Simulation summary

Task: estimate the HSE06+D3 result for a sheet of LiTlCl4 (C2/m) (1 layer).
Answer: electron band mass 0.60 m₀